{"formula": "monoclinic Ge2SnSiC6", "sg": "Cm, #8", "xc": "DFT-r2SCAN", "remark": "doubtful: the cell and its end members may not have kept one structure", "ΔE_mix vs. Imm2 GeSiC3 and Imm2 GeSnC3 [meV atom⁻¹]": 21.95}